Calculated properties

formula	symmetry	method	result
CaYRhPt	#216	r²SCAN	average atomic basin volume of calcium from Bader analysis 12.1 Å^3; average atomic basin volume of yttrium from Bader analysis 14.7 Å^3; average atomic basin volume of rhodium from Bader analysis 25.4 Å^3; average atomic basin volume of platinum from Bader analysis 28.5 Å^3
Hf3O	#167	r²SCAN	average atomic basin volume of hafnium from Bader analysis 19.6 Å^3; average atomic basin volume of oxygen from Bader analysis 9.8 Å^3
Ho3SbO3	#12	r²SCAN	average atomic basin volume of holmium from Bader analysis 14.8 Å^3; average atomic basin volume of antimony from Bader analysis 38.5 Å^3; average atomic basin volume of oxygen from Bader analysis 14.6 Å^3
CsTl2CuBr5	I422	r²SCAN+U+rVV10	average atomic basin volume of cesium from Bader analysis 36.5 Å^3; average atomic basin volume of thallium from Bader analysis 29.5 Å^3; average atomic basin volume of copper from Bader analysis 14.4 Å^3; average atomic basin volume of bromine from Bader analysis 35.7 Å^3
Cs2MgBr4	I4/mmm	r²SCAN+rVV10	average atomic basin volume of cesium from Bader analysis 38.7 Å^3; average atomic basin volume of magnesium from Bader analysis 6.0 Å^3; average atomic basin volume of bromine from Bader analysis 39.8 Å^3
Sc8As3P3S	#166	r²SCAN	average atomic basin volume of scandium from Bader analysis 12.8 Å^3; average atomic basin volume of arsenic from Bader analysis 30.2 Å^3; average atomic basin volume of phosphorus from Bader analysis 28.5 Å^3; average atomic basin volume of sulfur from Bader analysis 24.8 Å^3
LaMgIr2Ge2	#164	r²SCAN	average atomic basin volume of lanthanum from Bader analysis 21.7 Å^3; average atomic basin volume of magnesium from Bader analysis 5.3 Å^3; average atomic basin volume of iridium from Bader analysis 25.9 Å^3; average atomic basin volume of germanium from Bader analysis 17.7 Å^3
NaVOF4·H2O	Pna21	r²SCAN	average atomic basin volume of sodium from Bader analysis 8.1 Å^3; average atomic basin volume of vanadium from Bader analysis 6.3 Å^3; average atomic basin volume of oxygen from Bader analysis 17.0 Å^3; average atomic basin volume of hydrogen from Bader analysis 2.3 Å^3; average atomic basin volume of fluorine from Bader analysis 15.4 Å^3
Ca2MgSi2	#12	r²SCAN	average atomic basin volume of calcium from Bader analysis 15.4 Å^3; average atomic basin volume of magnesium from Bader analysis 7.5 Å^3; average atomic basin volume of silicon from Bader analysis 39.3 Å^3
calcite-type SrCO3	R-3c	r²SCAN	average atomic basin volume of strontium from Bader analysis 17.5 Å^3; average atomic basin volume of carbon from Bader analysis 3.5 Å^3; average atomic basin volume of oxygen from Bader analysis 17.0 Å^3
SrPd3Sb2	C2/m	r²SCAN	average atomic basin volume of strontium from Bader analysis 18.8 Å^3; average atomic basin volume of palladium from Bader analysis 20.7 Å^3; average atomic basin volume of antimony from Bader analysis 24.3 Å^3
LaAtBr	#63	r²SCAN+rVV10	average atomic basin volume of lanthanum from Bader analysis 24.7 Å^3; average atomic basin volume of astatine from Bader analysis 46.8 Å^3; average atomic basin volume of bromine from Bader analysis 34.9 Å^3
SmNiAs	P-6m2	r²SCAN	average atomic basin volume of samarium from Bader analysis 18.1 Å^3; average atomic basin volume of nickel from Bader analysis 16.3 Å^3; average atomic basin volume of arsenic from Bader analysis 22.6 Å^3
TiCoIrPt	#47	r²SCAN	average atomic basin volume of titanium from Bader analysis 8.6 Å^3; average atomic basin volume of cobalt from Bader analysis 10.8 Å^3; average atomic basin volume of iridium from Bader analysis 17.9 Å^3; average atomic basin volume of platinum from Bader analysis 17.9 Å^3
RbBiSn2Cl8	P-1	r²SCAN+rVV10	average atomic basin volume of rubidium from Bader analysis 28.4 Å^3; average atomic basin volume of bismuth from Bader analysis 20.6 Å^3; average atomic basin volume of tin from Bader analysis 26.1 Å^3; average atomic basin volume of chlorine from Bader analysis 32.8 Å^3
La8Co3Pt2	#12	r²SCAN	average atomic basin volume of lanthanum from Bader analysis 29.2 Å^3; average atomic basin volume of cobalt from Bader analysis 24.9 Å^3; average atomic basin volume of platinum from Bader analysis 41.3 Å^3
Rb2KInBr6	#14	r²SCAN+rVV10	average atomic basin volume of rubidium from Bader analysis 29.4 Å^3; average atomic basin volume of potassium from Bader analysis 20.8 Å^3; average atomic basin volume of indium from Bader analysis 15.1 Å^3; average atomic basin volume of bromine from Bader analysis 42.2 Å^3
C5H10N2O5	#15	r²SCAN+rVV10	average atomic basin volume of carbon from Bader analysis 6.1 Å^3; average atomic basin volume of hydrogen from Bader analysis 4.1 Å^3; average atomic basin volume of oxygen from Bader analysis 15.9 Å^3; average atomic basin volume of nitrogen from Bader analysis 16.9 Å^3
Rb3Mg2Br2Cl5	I4/mmm	r²SCAN+rVV10	average atomic basin volume of rubidium from Bader analysis 27.2 Å^3; average atomic basin volume of magnesium from Bader analysis 5.5 Å^3; average atomic basin volume of bromine from Bader analysis 43.8 Å^3; average atomic basin volume of chlorine from Bader analysis 29.8 Å^3
LiPd2Sn	#225	r²SCAN	average atomic basin volume of lithium from Bader analysis 3.3 Å^3; average atomic basin volume of palladium from Bader analysis 20.5 Å^3; average atomic basin volume of tin from Bader analysis 18.0 Å^3
Zr2Rh12Si7	P-3	r²SCAN	average atomic basin volume of zirconium from Bader analysis 14.0 Å^3; average atomic basin volume of rhodium from Bader analysis 16.9 Å^3; average atomic basin volume of silicon from Bader analysis 10.1 Å^3
Sr4Ca5Mg2	#10	r²SCAN	average atomic basin volume of strontium from Bader analysis 30.4 Å^3; average atomic basin volume of calcium from Bader analysis 50.5 Å^3; average atomic basin volume of magnesium from Bader analysis 57.3 Å^3
Zr5AuSb3	#193	r²SCAN	average atomic basin volume of zirconium from Bader analysis 16.3 Å^3; average atomic basin volume of gold from Bader analysis 23.6 Å^3; average atomic basin volume of antimony from Bader analysis 29.6 Å^3
CoMn3O8	#166	r²SCAN+U+rVV10	average atomic basin volume of cobalt from Bader analysis 6.8 Å^3; average atomic basin volume of manganese from Bader analysis 6.7 Å^3; average atomic basin volume of oxygen from Bader analysis 12.1 Å^3